crystal; case; functional; remark; +2/0 CTL relative to the InP VBM [eV]
near-interface oxygen vacancy in the Al2O3/In-terminated InP(001) stack; 0.1 Å into the amorphous Al2O3 from interface 1, the upper cation-terminated (001) face of InP against Al2O3; HSE; "one site in one model; includes a wider rearrangement of the stack; a lower structure may be missing; this method missed its lab check"; 0.40